Computed values

When wurtzite AlN doped with 66.7% Ga on the cation sites (unstressed, disorder represented by a single Ga$_{32}$Al$_{16}$N$_{48}$ quasirandom cell) is calculated with DFT-PBEsol, the a is 3.157 angstrom and the unit-cell parameter c is 5.127 angstrom.
We ran DFT-PBEsol on anatase-phase TiO$_{2}$ in which tin replaces 3 of the titanium atoms in 8 formula units (one SQS supercell relaxed to zero stress, P2 symmetry, parent anatase axes, a ≤ b) (remark: not checked against measurements) and found that its lattice constant a is 3.838 angstrom, its b lattice parameter is 3.838 angstrom, its c-axis length is 10.024 angstrom and its V per formula unit is 36.91 Å^3.
When a B1-SrO/B1-BaO (001) superlattice (alternating layers 3 and 1 cation planes thick, unstressed, P4/mmm structure, pseudocubic setting with a ≤ b) is calculated with r2SCAN+rVV10 (remark: not checked against measurements), the lattice constant a is 5.254 angstrom, the b lattice parameter is 5.254 angstrom, the c-axis length is 5.247 angstrom and the V per formula unit is 36.20 Å^3.
We ran DFT-HSE06 on Li and In co-doped wurtzite ZnO (16.7% and 16.7% of cation sites, respectively) (unstressed, disorder represented by a single Zn$_{32}$Li$_{8}$In$_{8}$O$_{48}$ quasirandom cell) (remark: not checked against measurements) and found that its a is 3.302 angstrom and its unit-cell parameter c is 5.188 angstrom.
When w-AlN with 6.25% O on the anion sublattice and 2.08% compensating vacancies on the cation sublattice ((0001) thin film biaxially strained by +3%, Al$_{47}$N$_{45}$O$_{3}$ simulation cell) is calculated with DFT (LDA) (remark: not checked against measurements), the a is 3.182 angstrom and the unit-cell parameter c is 4.828 angstrom.
When zinc blende GaN with Lu on 16.7% of the cation sites (stress-free, one quasi-random Ga40Lu8N48 cell) is calculated with DFT (LDA) (remark: not checked against measurements), the a is 4.552 angstrom.
We ran DFT (LDA) on Zn and Hf co-doped wurtzite AlN (8.33% and 8.33% of cation sites, respectively) (unstressed, disorder represented by a single Al$_{40}$Zn$_{4}$Hf$_{4}$N$_{48}$ quasirandom cell) (remark: not checked against measurements) and found that its a is 3.143 angstrom and its unit-cell parameter c is 4.970 angstrom.
When vacancy-compensated Y-doped Pca2₁ ZrO$_{2}$, Y on 6.25% of cation sites and vacancies on 1.56% of O sites ((001) thin film under -1% biaxial strain, one quasirandom Zr$_{30}$Y$_{2}$O$_{63}$ supercell) is calculated with DFT-r2SCAN (remark: not checked against measurements), the a is 5.243 angstrom, the unit-cell parameter b is 5.037 angstrom and the unit-cell parameter c is 5.159 angstrom.